| compound | space group | functional | volume per atom [Å^3/atom] |
|---|---|---|---|
| calcium zinc oxysulfide (CaZnOS) | P3m1, No. 156 | HSE06 | 17.4 |